Calculated properties

With DFT-r2SCAN, we obtain for an In atom (bonded to 6 O; 3.72 Å from the defect) at interstitial H (charge -1; as H on metal; nearest metals Ga at 1.5 Å, Ga at 3.0 Å, In at 3.0 Å, Ga at 3.1 Å and Ga at 3.2 Å) in a-InGaO (In:Ga = 3:1) (remark: such values missed their lab check, which had only other elements; a learned potential made the glass; usually not the lowest form at this charge) a QCC C_Q for In-115 of -311 MHz and a quadrupole asymmetry parameter η of 0.10.